First-principles data

Task: estimate the HSE06 ΔSCF on r2SCAN+rVV10 geometries result for a surface Mg atom (bonded to 5 O; 2.2 Å below the adsorbate-free surface's top heavy atom) beside intact adsorbed ZrCp(NMe2)3 on clean MgO(100) (areal coverage of 0.71 per square nanometer) (remark: its lab check passed, but had no case like this; a bond of the surface opens).
Answer: Mg 2p3/2 relative binding energy (substrate line set to zero) 0.30 eV

Q: What does r2SCAN ΔSCF on r2SCAN+rVV10 geometries give for a Mg atom (in HMgO; bonded to O, and to 3 O of the surface) of the adsorbed product of the step O-Mg(C5H5)* + H2O → O-Mg(OH)* + CpH (earlier: MgCp2 binds at O-H and loses Cp as CpH) on low-cristobalite SiO2 (101) facet terminated by single silanols at 4.9/nm² (areal coverage of 0.61 per square nanometer) (remark: not checked against measurements; the product may have lower forms)?
A: The core-level Mg 2p3/2 binding-energy shift (relative to Mg bonded to 10 C in gaseous MgCp2) is 0.02 eV, the initial-state part of the Mg 2p3/2 shift (relative to Mg bonded to 10 C in gaseous MgCp2) is -0.11 eV and the final-state (screening) part of the Mg 2p3/2 shift (relative to Mg bonded to 10 C in gaseous MgCp2) is 0.13 eV.